SbB₃N₄ (No. 44) / GFN1-xTB (tight binding) / density of states within about 0.2 eV of the Fermi level 0.314 states/eV per atom
In₄Ga₃AlN₈ (No. 156) / vdW-DF-cx (remark: doubtful: it includes the strain energy of another functional's geometry) / energy of formation -0.49 eV per atom